Computed values

formula & symmetry & theory & remark & result \\
\hline
KMgCl3 & P4/mbm & DFT (LDA) & - & depth of absorption at 30.4 nm by TDDFT 119.0 nm; depth of absorption at 58.4 nm by TDDFT 12.4 nm; reflectance at 30.4 nm by TDDFT 0.48 %; reflectance at 58.4 nm by TDDFT 5.4 %; depth of absorption at 30.4 nm over that at 58.4 nm 9.6 \\
YBi2Se4Cl & C2/m & r2SCAN+rVV10 & without LO-TO splitting & top optical phonon 204 cm-1 \\
BiTeBr & Pnma & r2SCAN+rVV10 & - & volume 34 Å³/atom \\
DyRhBi & Pnma & a learned potential, at 300 K with vibrations, on a structure that the potential relaxed and DFT didn't & - & volume at 300 K with vibrations by a learned potential 22.02 Å³ per atom \\
wurtz-stannite Li2CdGeO4 & - & DFT (r2SCAN) & - & hydrostatic piezoelectric coefficient 0.7 pC/N; least principal strain coefficient in a field along the polar axis -5.6 pC/N; largest piezoelectric shear coefficient 16.7 pC/N; largest coupling of a shear thickness vibration 14.6 % \\
NaLiUO4 & Pnma & DFT (r2SCAN) & - & density 6.17 g/cm³; energy above competing phases -1 meV/atom; cohesive energy 5.65 eV/atom \\
BaAuSn3 & I4mm & phonons alone in r2SCAN, at 300 K & - & mean free path of electrons at 300 K in r2SCAN 12.6 nm \\
Li2Rh2PdZn & P-6m2 & phonons alone in PBEsol, at 300 K & - & mean free path of electrons at 300 K 13.9 nm \\
CoPS & P2/m & DFT (r2SCAN) & the magnetic order is undecided & largest atomic moment 0.18 μB; magnetisation 0.02 T; size of the spin polarisation at Fermi level 30 %; lead of parallel spins over the best other order 1 meV per magnetic atom \\
CsHf2Se3F3 & P-3 & hybrid DFT (HSE06) & - & computed band gap 1.3 eV \\
Cs2KSc3Hf2S10 & C2/m & r2SCAN+rVV10 & - & volume 27 Å³/atom \\
ThHf2B6 & P6/mmm & DFT (r2SCAN) & - & density 10.95 g/cm³; energy above competing phases 24 meV/atom; cohesive energy 7.08 eV/atom; states at Fermi level 0.11 per eV per atom \\
CeNBr & P4/nmm & r2SCAN+rVV10 & - & density 6.30 g/cm³; energy above competing phases -98 meV/atom; cohesive energy 5.53 eV/atom \\
InRhTe2 & P-3m1 & DFT (r2SCAN) & - & phonon-limited resistivity at 300 K along the best direction in r2SCAN 32.86 μΩ cm; ratio of the highest to the lowest resistivity by direction in r2SCAN 1.92; phonon-limited resistivity at 77 K by Ziman's formula in r2SCAN 8.41 μΩ cm; rise of the phonon-limited resistivity with temperature at 300 K in r2SCAN 0.34 % per K; Drude lifetime of the electrons at 300 K 10.3 fs; plasma energy in r2SCAN 3.48 eV \\
CaNbO3(OH) & Cm & DFT (r2SCAN) & - & energy of formation -2.7 eV/atom \\
Li3Cu3Nb2S8 & I213 & DFT (r2SCAN) & - & density 2.86 g/cm³; energy above competing phases 27 meV/atom; cohesive energy 4.31 eV/atom \\